Calculated properties

Ba2N2H (C2/c, No. 15) / HISS (remark: doubtful: the k-mesh, or the interpolation on it, may be too coarse) / density of electronic states g(E) within roughly 0.2 eV on either side of the Fermi level: 0.133 states/eV per atom
Mg2LiNi (P4/mmm, No. 123), on the lattice of Mg2PdNi / WC / net magnetic moment μ: 0.00 μB per atom